ωB97X predicts that Ca<sub>2</sub>H<sub>2</sub>O<sub>3</sub> (space group P-3m1) has a calculated energy gap of 10.4 eV.
r2SCAN0 predicts that Cu2CdSnTe4 (space group I-42m) (+3% uniaxial strain along [100]) has a calculated energy gap of 1.3 eV.